DFT results

* gaseous Al(CH2Ph)Cl, name: (benzyl)chloroaluminium: ωB97M-V//ωB97X-D3(BJ) (remark: not checked against measurements) adiabatic ionisation energy to the rearranged cation 6.29 eV
* gaseous ZnMe(tBu), name: (tert-butyl)(methyl)zinc: r2SCAN-D4//ωB97X-D3(BJ) (remark: not checked against measurements) adiabatic ionization energy (AIE) 7.48 eV
* gaseous GaF2I, name: difluoroiodogallium: CCSD(T)//ωB97X-D3(BJ) (remark: not checked against measurements) adiabatic ionization energy (AIE) 10.36 eV, EA (adiabatic) 1.87 eV
* gaseous NiCl2(thf), name: dichloro(tetrahydrofuran)nickel: B2GP-PLYP-D3(BJ)//ωB97X-D3(BJ) (remark: not checked against measurements; DFT may falsely share the charge between the ion's pieces) adiabatic ionization potential (cation consists of loosely bound fragments) 8.22 eV
* gaseous c-C4F8O, name: octafluorotetrahydrofuran: ωB97M-V//ωB97X-D3(BJ) adiabatic ionization energy (AIE) 11.78 eV
* gaseous CoCp(N2), name: (cyclopentadienyl)(dinitrogen)cobalt: ωB97M-V//ωB97X-D3(BJ) (remark: not checked against measurements) adiabatic ionization energy (AIE) 6.77 eV
* gaseous NiO(OH), name: hydroxooxonickel: r2SCAN-D4//ωB97X-D3(BJ) (remark: not checked against measurements; a ground state's spin is unsure) adiabatic ionization energy (AIE) 10.36 eV
* gaseous SiHFCl, name: chlorofluorosilyl radical: ωB97M-V//ωB97X-D3(BJ) adiabatic ionization energy (AIE) 7.92 eV, EA (adiabatic) 2.16 eV
* gaseous SeH(CF3), name: hydrido(trifluoromethyl)selenium: ωB97M-V//ωB97X-D3(BJ) (remark: not checked against measurements) adiabatic ionization energy (AIE) 9.96 eV, EA (adiabatic) 0.18 eV, vertical detachment energy of the anion 2.12 eV
* gaseous TiF2Cl2, name: dichlorodifluorotitanium: CCSD(T)//ωB97X-D3(BJ) (remark: not checked against measurements) adiabatic ionization energy (AIE) 11.70 eV, vertical electron affinity 1.72 eV, EA (adiabatic) 2.43 eV
* gaseous c-C4F7, name: heptafluorocyclobutyl radical: B2GP-PLYP-D3(BJ)//ωB97X-D3(BJ) adiabatic ionization energy (AIE) 10.17 eV, EA (adiabatic) 3.10 eV
* gaseous GeMe2(Me-amd), name: (N,N'-dimethylacetamidinato)dimethylgermanium: ωB97M-V//ωB97X-D3(BJ) (remark: not checked against measurements) adiabatic ionization energy (AIE) 4.28 eV